Task: estimate the PET-OMat-S (machine-learned potential) result for the (10-10) surface of YbPdPb [P-62m] (20.3 Å film).
Answer: γ_surf 0.89 J/m^2

Task: estimate the BEEF-vdW result for the (110) surface of MnCo4 [I4/m] (7.7 Å film) (remark: doubtful: it includes the strain energy of another functional's geometry).
Answer: γ_surf 2.41 J/m^2

Task: estimate the hybrid DFT (HSE06) result for the (101) Y2ScCu3 surface [P4/mmm] (film thickness 6.4 Å) (remark: doubtful: it includes the strain energy of another functional's geometry).
Answer: γ_surf 1.41 J/m^2

Task: estimate the PET-OMAD-S (machine-learned potential) result for the (11-20) surface of Mg2Zn3S3Te2 [R3m] (8.2 Å film).
Answer: γ_surf 0.35 J/m^2

Task: estimate the BEEF-vdW result for the (001) WNiSi surface [Pnma] (film thickness 13.9 Å) (remark: doubtful: it includes the strain energy of another functional's geometry).
Answer: γ_surf 2.69 J/m^2

Q: What does LDA+SOC give for the (001) InSn2 surface [I4/mmm] (film thickness 14.7 Å) (remark: doubtful: it includes the strain energy of another functional's geometry)?
A: The γ_surf is 0.52 J/m^2.

Task: estimate the r²SCAN+SOC result for the (100) ScAuAg surface [P4/nmm] (film thickness 8.8 Å).
Answer: γ_surf 1.66 J/m^2

Task: estimate the DFT (r2SCAN) result for the (010) AgOF surface [C2/m] (film thickness 7.2 Å) (remark: doubtful: the cell's symmetry or starting geometry may have kept it from a lower structure).
Answer: γ_surf 0.25 J/m^2

Task: estimate the HISS result for the (11-20) surface of YScAl2N4 [R3m] (7.8 Å film) (remark: doubtful: it includes the strain energy of another functional's geometry).
Answer: γ_surf 2.35 J/m^2

Q: What does GAM give for the (11-20) BeZn4S5 surface [R3m] (film thickness 5.6 Å) (remark: doubtful: it includes the strain energy of another functional's geometry)?
A: The γ_surf is 0.40 J/m^2.

Q: What does PET-OMat-S (machine-learned potential) give for the (010) HfCo6Ga5 surface [Cmmm] (film thickness 18.3 Å)?
A: The γ_surf is 1.37 J/m^2.

Q: What does BEEF-vdW give for the (11-20) Zr3MoAl2N2 surface [P3m1] (film thickness 7.9 Å) (remark: doubtful: it includes the strain energy of another functional's geometry)?
A: The γ_surf is 1.82 J/m^2.